DFT results

1. Zr-Rh-Zn compound Zr₃Rh₄Zn (R-3m, no. 166): r2SCAN states at the Fermi level per eV per atom of its element (Zr 4d) 0.67, states at the Fermi level per eV per atom of its element (Rh 4d) 0.75, states at the Fermi level per eV per atom of its element (Zn 3d) 0.008
2. In₃SbTe₂ (IST) (P-3m1, no. 164): r2SCAN+rVV10 states at the Fermi level per eV per atom of its element (In 5s) 0.16, states at the Fermi level per eV per atom of its element (In 5p) 0.13, states at the Fermi level per eV per atom of its element (Sb 5s) 0.015, states at the Fermi level per eV per atom of its element (Sb 5p) 0.21, states at the Fermi level per eV per atom of its element (Te 5s) 0.019, states at the Fermi level per eV per atom of its element (Te 5p) 0.16